Simulation summary

According to DFT (LDA), an uncharged 180° domain wall in an SnS-type monolayer of PbSnS2 (Sn and S above, Pb and S below) (started on a row with an upper metal, two walls per 10 cells) (remark: not checked against measurements; the walls overlap; the wall may be at a saddle, and functionals differ widely) has a domain wall energy (negative if stripe domains are favored) of 1.61 meV/Å and a maximum polar displacement between domain walls normalized to the single-domain value of 0.30.